Calculated properties

r²SCAN run on O at the Σ9 (114)[1-10] symmetric tilt grain boundary in fcc Ir, one solute atom per 1.25 nm² (remark: not checked against measurements; the parted cell's thin grains changed as it relaxed) finished: solute energy at the most stable free-surface site on either side of the fracture, relative to substitutional solution in bulk Ir (negative = segregates) = -4.05 eV